monoclinic Ga3SiCN3 (space group Pm); DD-r2SCANH with spin-orbit coupling; calculated band gap: 4.38 eV
orthorhombic SrCa(CO3)2 (space group Pmc2_1); hybrid DFT (HSE06); calculated band gap: 6.84 eV
Cd32Te16Se16I (space group I-42m), no spin; r2SCAN+rVV10; calculated band gap: 0.00 eV
monoclinic LiH5C3O4 (space group P2_1/c); hybrid DFT (HSE06); calculated band gap: 6.48 eV
tetragonal Ta4N5 (space group I4/m); DFT (LDA); calculated band gap: 0.00 eV
orthorhombic LaAg(CO3)2 (space group Pmc2_1); hybrid DFT (HSE06); calculated band gap: 4.53 eV
monoclinic Cu2ZnSiTe2Se2 (space group C2); hybrid DFT (HSE06); calculated band gap: 1.45 eV
olivine MnFeSiO4; r2SCAN+U; calculated band gap: 2.66 eV
rhombohedral ZrSnO3 (space group R-3); QSGW; calculated band gap: 4.47 eV
monoclinic Ca2Cd2Te3Se (space group C2); r2SCAN+rVV10; calculated band gap: 2.28 eV
Bi3SiS6 (space group P-1); hybrid DFT (HSE06); calculated band gap: 1.50 eV
AuIn15Ga16Sb32 (space group I-4m2); hybrid DFT (HSE06); calculated band gap: 0.00 eV
zircon LuVO4; DD-r2SCANH with spin-orbit coupling; calculated band gap: 5.46 eV; vs measured: band gap 3.8 eV (single crystal)
Pr2Zr2O7 pyrochlore; hybrid DFT (HSE06) (remark: 4f levels left out); calculated band gap: 5.27 eV
rhombohedral ordered ZnSe0.25S0.75 (space group R3m); hybrid DFT (HSE06); calculated band gap: 2.78 eV
Tl3UF7 (space group Cm); hybrid DFT (HSE06); calculated band gap: 3.27 eV
rhombohedral Bi2GeS4 (space group R-3m); hybrid DFT (HSE06); calculated band gap: 1.22 eV
tetragonal Ag2MgGeTe4 (space group I-4); hybrid DFT (HSE06); calculated band gap: 1.15 eV
tetragonal Mo54O (space group P-4m2), spin-restricted; DFT (r2SCAN); calculated band gap: 0.00 eV
orthorhombic GaSb3O6 (space group Cmc2_1); hybrid DFT (HSE06); calculated band gap: 3.99 eV
CuTiPS5 (space group P-1); HSE06+D3; calculated band gap: 1.45 eV
cubic Mg2Si; r2SCANh; calculated band gap: 0.78 eV; vs measured: band gap 0.77 eV (antifluorite, 0 K, indirect)
antiperovskite Fe3PdN; DFT (r2SCAN); calculated band gap: 0.00 eV
orthorhombic Ca2IrO5 (space group Pnma); hybrid DFT (HSE06); calculated band gap: 1.85 eV